With DD-PBE0 on HSE06 geometries, we obtain for As on O's site in monoclinic HfO2 (P21/c) (charge 0, spin 1/2, on the O site with 3 Hf at a mean 2.08 Å, about C1 symmetry, nucleus: O with 3 Hf at 2.02 to 2.27 Å, 2.64 Å from the atom with the most spin) (remark: this charge is never the stable one) an isotropic ¹⁷O hyperfine constant A_iso of -19.3 MHz, an axial component of the ¹⁷O hyperfine tensor, (A∥ − A_iso)/2 of -11.1 MHz, an eQV_zz/h at the ¹⁷O nucleus of 0.76 MHz and a spin density integrated over the atom's Voronoi cell of 0.071 electrons.
With DD-PBE0 on HSE06 geometries, we obtain for a C dopant on an O site (C_{O}) in alpha-quartz SiO2 (P3221) (charge -1, spin 1/2, about C1 symmetry, nucleus: O with 2 Si at 1.60 to 1.65 Å, 2.81 Å from the atom with the most spin) an isotropic ¹⁷O hyperfine constant A_iso of -9.15 MHz, an axial component of the ¹⁷O hyperfine tensor, (A∥ − A_iso)/2 of -4.56 MHz, an eQV_zz/h at the ¹⁷O nucleus of -5.11 MHz and a spin density integrated over the atom's Voronoi cell of 0.027 electrons.
Calculations on a Hf dopant on an In site adjacent to interstitial O (Hf_{In}–O_{i}) in InGaZnO4 (indium gallium zinc oxide) (P2/m) (Ga and Zn ordered in rows, charge +2, spin 1/2, on the In site with 6 O at a mean 2.19 Å, about Cs symmetry, nucleus: O with 1 O at 1.32 Å, 1 Ga at 2.22 Å and 1 Hf at 2.30 Å, part of the defect and with the most spin) with DD-PBE0 on HSE06 geometries yield an isotropic ¹⁷O hyperfine constant A_iso of -43.7 MHz, an axial component of the ¹⁷O hyperfine tensor, (A∥ − A_iso)/2 of -91.4 MHz and a spin density integrated over the atom's Voronoi cell of 0.521 electrons.
With HSE06, we obtain for a C dopant on an Al site (C_{Al}) in α-Al2O3 (charge +3, spin 1, about C1 symmetry, nucleus: O with 3 Al at 1.88 to 2.00 Å, with the most spin, mean of 2 alike) an isotropic ¹⁷O hyperfine constant A_iso of -25.8 MHz, an axial component of the ¹⁷O hyperfine tensor, (A∥ − A_iso)/2 of -58.2 MHz, an eQV_zz/h at the ¹⁷O nucleus of -11.9 MHz, an EFG asymmetry parameter η of 0.22, a spin density integrated over the atom's Voronoi cell of 0.749 electrons and a s-orbital spin population in the atom's PAW sphere of 0.012 electrons.
With DD-PBE0 on HSE06 geometries, we obtain for a Fe dopant on a Zr site (Fe_{Zr}) in baddeleyite (ZrO2) (charge +2, spin 3, about C1 symmetry, nucleus: O with 1 Fe at 1.80 Å and 2 Zr at 2.18 to 2.21 Å, 1.8 Å from the atom with the most spin) an isotropic ¹⁷O hyperfine constant A_iso of -4.63 MHz, an axial component of the ¹⁷O hyperfine tensor, (A∥ − A_iso)/2 of -3.51 MHz, an eQV_zz/h at the ¹⁷O nucleus of -4.64 MHz and a spin density integrated over the atom's Voronoi cell of 0.154 electrons.